{"formula": "MoVS4", "case": "two-dimensional crystal", "xc": "optB86b-vdW", "work function [eV]": 6.10}